Computed values

Rb2NaTl3I6 in C2/m | r²SCAN+rVV10 | electrons per atom (filled shells, Rb 4p): 6.0 | band centre from the valence band top (filled shells, Rb 4p): -9.95 eV | electrons per atom (filled shells, Tl 6s): 2.0 | band centre from the valence band top (filled shells, Tl 6s): -3.80 eV | electrons per atom (filled shells, Tl 6p): 0.9 | electrons per atom (filled shells, I 5p): 5.5
zirconolite-2M (CaZrTi2O7) | r2SCAN | quadrupole coupling size (Zr): 19.4 MHz | highest NQR line (Zr): 5.61 MHz
orthorhombic NbNi2Ir in Cmcm | r2SCAN | absorption of a small sphere in water (400 to 700 nm): 7.3 μm²/μm³ | absorption of a small sphere in water (700 to 1350 nm): 2.2 μm²/μm³
tetragonal BaCaRu2Ge2 in P4mm | r2SCAN | plasma frequency: 1.90 eV | rms Fermi velocity: 2.76 ×10⁵ m/s | resistivity times mean free path: 40.0 ×10⁻¹⁶ Ω m² | lowest plasma frequency: 1.85 eV | highest plasma frequency: 1.92 eV | resistivity times mean free path along best axis: 38.6 ×10⁻¹⁶ Ω m²
KHoMo2O8 in Pbcn | r2SCAN | nearest neighbours (Mo–O): 1.72 Å | nearest neighbours (Ho–O): 2.27 Å | nearest neighbours (K–O): 2.71 Å
trigonal RbScVCl6 in P-31c | r²SCAN+U+rVV10 | field gradient Vzz (Cl): -5.91 ×10²¹ V/m² | field gradient's asymmetry (Cl): 0.29 | quadrupole coupling size (Cl): 11.7 MHz | highest NQR line (Cl): 5.92 MHz
tetragonal NdNi2B2C in I4/mmm | r2SCAN | electrons per atom (filled shells, C 2p): 3.2 | band centre from the Fermi level (filled shells, C 2p): -4.82 eV
C5H9NO6P2S in P-1 | r²SCAN with spin–orbit coupling | valence spin splitting: 0.00 meV | valence spin splitting coefficient α: 0.00 eV Å | conduction spin splitting: 0.00 meV | conduction spin splitting coefficient α: 0.00 eV Å
tetragonal Zr2FeIr in P4/mmm | r2SCAN | reflectance (450 nm): 48 % | reflectance (550 nm): 50 % | reflectance (633 nm): 51 % | reflectance (650 nm): 52 %
RbCoH4 in C2/m | r2SCAN | distance to the next valence band: 0.28 eV
tetragonal MnCrNbO6 in P4_2nm | r²SCAN+U | energy above hull: 10 meV/atom | density: 5.29 g/cm³
K4U3Si4O17 in C2/m | r²SCAN+U | electron density of states mass: 18 m_e | effective density of conduction states at 300 K: 2e+21 per cm³ | distance to the next conduction band of its spin: 0.00 eV | hole density of states mass: 17 m_e | effective density of valence states at 300 K: 1.8e+21 per cm³ | distance to the next valence band of its spin: 0.31 eV